First-principles data

SiClCH2CHCH2* → CH2CHCH2* + SiCl* reaction on silicon-terminated IrSi(011) (axes b < a < c) by r2SCAN+rVV10//rev-vdW-DF2 (remark: the same calculation in rev-vdW-DF2 missed its lab check; no saddle was found on the path) => peak energy of the proposed reaction pathway with respect to the adsorbed reactant 1.21 eV
4H-SiC, cobalt-on-silicon substitution (Co<sub>Si</sub>), Si_h site, net magnetic moment 3 μB at q = 0 and 4 μB at q = -1, not the lowest-energy form but a metastable one at q = 0 by HISS (remark: the spin is unsure; such barriers missed their lab check, and real ones can be far lower) => Marcus barrier for hole capture in charge state -1 0.37 eV
short-circuited Ru(0001)/Hf<sub>0.5</sub>Zr<sub>0.5</sub>O<sub>2</sub>(111)/Ru(0001) capacitor with a polar Pca2_1 film, 6 cation planes thick, ordered alloy, hcp Ru strained to fit the film, abrupt single-domain model, polarization counted from cubic fluorite, polarized from bottom to top, with one added H atom just under cation plane 6 from the bottom (by its place in the cubic fluorite), one per 45 Å², neutral cell by PBEsol with a finer k-mesh on r2SCAN+rVV10 geometries (remark: not checked against measurements) => formation energy of the added H (relative to H2 at 0 K, uncorrected) 0.37 eV
first transition state in the aqueous cleavage of the Si-Si bond of Si(SiH3)(OH)2-SiH3 (a cluster model of silicon) by water (helped by F⁻), 3 further explicit waters, etchant at 1 mol/L, associative path; at this point: Si-O forms and H transfer by B3LYP-D4/C-PCM => Si–Si(leaving group) distance 2.356 angstrom, magnitude of the imaginary vibrational frequency 119 cm-1, incipient Si–O bond length 2.129 angstrom, forming bond–leaving group bond angle 85 deg
adsorbate-free Si(001)-(2×1), reaction BH3(g) → BH2* + H* (dissociative adsorption) at neighbouring atoms of two dimers in one row (bare Ge and bare Ge), A = 2.36 nm² per surface cell by HSE06-D3(BJ)//r2SCAN+rVV10 (remark: r2SCAN+rVV10 missed its lab check on barriers; a higher saddle may lie on the way) => barrier height referenced to the adsorbed state 1.06 eV, saddle-point energy relative to the separated reactants -0.78 eV, backward reaction barrier 0.29 eV
CH<sub>2</sub>CHCCH adsorbed on the Mo (321) facet by detailed balance with unit sticking on optB88-vdW//rev-vdW-DF2 (remark: the same calculation in rev-vdW-DF2 missed its lab check on binding energies) => log10 k<sub>des</sub> (s⁻¹) at 200 °C -31.3, log10 k<sub>des</sub> (s⁻¹) at 300 °C -22.5, log10 k<sub>des</sub> (s⁻¹) at 400 °C -16.3
gas-phase reaction ZrMe4 + NH3 → ZrMe3(NH2) + CH4 by r2SCAN-D4//PBE0-D3(BJ) (remark: not checked against measurements) => ΔH(298 K) of reaction -113.7 kJ mol⁻¹
amorphous SiO2 with 4.1 OH per nm², reaction O-[C5H13O2Si]* + RuCp2 → O-Ru(C5H5)* + [C5H13O2Si]C5H5 (RuCp2 = bis(cyclopentadienyl)ruthenium) at a full inhibitor layer of trimethoxy(propyl)silane (bound by Si(nPr)(OMe)3 + H* → SiC5H13O2* + CH4O; 2.8 per nm²), less one molecule per cell,, 1.45 nm² cell, gas at 10 Pa by transition-state theory on rev-vdW-DF2//r2SCAN+rVV10 (remark: not checked against measurements; a higher saddle may lie on the way; from a constrained structure, not a true saddle; one patch of a glass that a learned potential made; the slab has a lower form; with estimated vibrations) => log10[k(250 °C)/s⁻¹] for the adsorbed precursor state reacting -24.8
otherwise H-covered Si(001)-2×1, with one Ga atom just under the site, reaction Si2H6(g) → SiH3* + SiH3* (dissociative adsorption) at the two atoms of one dimer (bare Si and bare Si), 2.36 nm² cell by transition-state theory on rev-vdW-DF2//r2SCAN+rVV10 (remark: r2SCAN+rVV10 missed its lab check on barriers) => log10 of the rate in s⁻¹ per unoccupied site for gas-phase reactant at 1 Torr crossing the barrier at 400 °C 1.4, log10 of the rate in s⁻¹ per unoccupied site for gas-phase reactant at 1 Torr crossing the barrier at 600 °C 1.6, log10 of the rate in s⁻¹ per unoccupied site for gas-phase reactant at 1 Torr crossing the barrier at 800 °C 1.8, log10 of the rate in s⁻¹ per unoccupied site for gas-phase reactant at 1 Torr crossing the barrier at 1000 °C 1.9, log10[k(400 °C)/s⁻¹], starting from the adsorbed state 9.3, log10[k(600 °C)/s⁻¹], starting from the adsorbed state 10.0
Bi<sub>9</sub>I<sub>2</sub> (P2<sub>1</sub>/m), DFT-r2SCAN optimised structure, b<sub>0</sub> < a<sub>0</sub> < c<sub>0</sub> by r2SCAN with spin–orbit coupling + Boltzmann transport with a constant relaxation time (remark: the same calculation in r2SCAN missed its lab check on Hall coefficients for a constant mean free path; without dispersion, so weakly bound layers or chains may lie too far apart; the mean Hall coefficient's sign depends on the scattering that is assumed; so anisotropic that a polycrystal's value can lie far from the mean) => ordinary Hall effect (OHE) coefficient averaged over orientations at 295 K (weak field, negative for electrons) 24.6 ×10⁻¹⁰ m³/C
a-HfO<sub>2</sub> with an OH site density of 6.7 sites/nm², reaction Hf(NMe2)4 → HfC8H24N4(H)* (in which the surface's O-H bond parts, with what it took from the surface in brackets; Hf(NMe2)4 = tetrakis(dimethylamido)hafnium) at a full inhibitor layer of (dimethylamino)trimethylsilane (bound by SiMe3(NMe2) + H* → SiC3H9* + C2H7N; 2.5 per nm²), at a gas pressure of 10 Pa, in a 1.19 nm² simulation cell by transition-state theory on optB88-vdW//r2SCAN+rVV10 (remark: not checked against measurements; one patch of a glass that a learned potential made; with estimated vibrations) => Arrhenius activation energy referenced to the adsorbed state at 250 °C 0.36 eV, log10[k(250 °C)/s⁻¹] for the adsorbed precursor state reacting 7.4, log₁₀ of the forward reaction rate per surface site (s⁻¹) at 250 °C, back reaction ignored 1.0
gas-phase dissociative ionization e⁻ + La(iPrCp) → La⁺ + iPrCp + 2 e⁻ by ωB97M-V//ωB97X-D3(BJ) (remark: not checked against measurements; a ground state's spin is unsure; spin-contaminated; an atom's spin-orbit lowering may be too small) => E<sub>th</sub> (thermochemical, 0 K) 9.52 eV